Calculated properties

AlB2-type CrB2 in P6/mmm | HISS | min. optical phonon freq. at Γ (imag. as negative): 447.9 cm^-1
Sr2AsBr in C2/m | r2SCAN+D3(BJ) | one-third of the trace of the high-frequency dielectric tensor: 5.092 | static refractive index n(0) averaged over directions: 2.256
vanadium iron antimonide VFeSb in P63/mmc, hexagonal, +3% uniaxial strain parallel to [1-100] | r2SCAN meta-GGA (remark: doubtful: the cells may be in different spin or electronic states, so their differences needn't come from the stated change) | DOS near EF (about ±0.2 eV): 0.748 states/eV per atom | degree of spin polarisation around EF: 18.60 % | largest atomic spin magnetic moment: 2.281 μB
Ba6S5Te in C2/m, monoclinic | r2SCAN meta-GGA | calculated density: 4.409 g/cm^3 | avg. NN distance rNN: 3.185 Å | unit-cell parameter a: 8.011 Å | b lattice parameter: 13.87 Å | c-axis lattice parameter: 8.000 Å | β angle of the conventional unit cell: 109.5 degrees
Cs2HgClBr3 in Immm | optB88-vdW | atomic volume: 38.3 A^3/atom
yttrium rhodium germanide Y2Rh3Ge in R-3m, rhombohedral | PET-OMat-S (machine-learned potential) | E_form: -0.89 eV per atom
MgAlAsO in Pca21, orthorhombic | DFT (PBEsol) | atomic volume: 16.5 A^3/atom
Ti2PdTe3Se3 in R3 | optB88-vdW | E_form: -0.76 eV per atom
ordered Hg0.8Zn0.2Se0.4Te0.6 in Imm2, orthorhombic | SOGGA | min. optical phonon freq. at Γ (imag. as negative): 13.80 cm^-1
Sb3AsN4O4 in P1, triclinic | DFT (PBEsol) | one-third of the trace of the high-frequency dielectric tensor: 4.342 | static refractive index n(0) averaged over directions: 2.084
lead germanide Pb3Ge5 in Amm2, orthorhombic | HSE06 hybrid DFT | E_form: 0.25 eV per atom
MoIr3 intermetallic in P63/mmc, hexagonal | LDA (VWN) (remark: doubtful) | DOS near EF (about ±0.2 eV): 0.665 states/eV per atom